Computed values

With HSE, we obtain for Bi4Ca4Cs2KRb (I4mm, No. 107) a ΔHf of -0.82 eV/atom.
Calculations on In2SbTe (P4/mmm, No. 123) with r²SCAN yield a ΔHf of -0.25 eV/atom.
Calculations on MoN6Ta2W3 (Cm, No. 8) with TM yield a density of states N(E) averaged over approximately EF ± 0.4 eV of 0.464 states/eV per atom.
Calculations on NbSn2S4Se2 (C2/m) with r²SCAN+D3(BJ) yield an a of 13.62 Å, a unit cell dimension b of 3.598 Å and a unit-cell parameter c of 8.849 Å.
With r²SCAN, we obtain for Ag2Ir13Ta12 (C2, No. 5) (distant dopant pair) a minimum distance between the two silver atoms of 4.860 Å.
Calculations on GaNZr2 (R-3m, No. 166) with GGA-PBEsol yield a density of states N(E) averaged over approximately EF ± 0.4 eV of 0.378 states/eV per atom, a shear modulus (VRH average) of 83.18 GPa, a Hill-averaged Young's modulus of 211.4 GPa, a C11 of 282.1 GPa, a C12 of 77.63 GPa and a C13 of 107.4 GPa.
With PBEsol+DMFT, we obtain for an Al dopant on a Mn site in MnNa2O4Sn (P2/m, No. 10) (substituted fraction x = 1/4) a maximum long-time d-shell magnetic moment in the paramagnetic phase of 4.854 μB and a largest instantaneous d-shell magnetic moment of 4.869 μB.
With SevenNet-l3i5 (machine-learned potential), we obtain for the (001) surface plane of Co4Ge6Mg (I-42m, No. 121) (12.9 Å thick film) a surface energy per unit area of 0.88 J/m².
With r²SCAN+D3(BJ), we obtain for Ba2Si (Pnma, No. 62) a cell volume per atom of 37.7 Å³ per atom.
With r²SCAN, we obtain for As2Ir2SeTe (P2_1, No. 4) a cell volume per atom of 18.9 Å³ per atom.
With r²SCAN, we obtain for the (001) surface plane of CO3Tl2 (C2/m, No. 12) (6.4 Å thick film) an EA of 2.18 eV.
With r²SCAN+SOC, we obtain for the (10-10) surface plane of AlMgY (P-62m, No. 189) (6.3 Å thick film) a surface energy per unit area of 1.40 J/m².
Calculations on the (110) surface plane of O8SrV3 (C2/m, No. 12) (4.7 Å thick film) with GGA-PBEsol yield a surface energy per unit area of 0.43 J/m².
With HSE12+SOC, we obtain for the (11-20) surface of Sc3GeS2 (P-3m1) (5.6 Å film) a density of states N(E) averaged over approximately EF ± 0.2 eV of 0.303 states/eV per atom.
Calculations on a Re dopant on a Ga site in cubic GaP (substituted fraction x = 1/16) with LDA (remark: doubtful: it includes the strain energy of another functional's geometry) yield a substitutional energy of 2.51 eV.
Calculations on the (11-20) surface of CuIrS2 (R-3m) (3.6 Å film) with r²SCAN+SOC (remark: doubtful) yield an electron work function of 4.89 eV.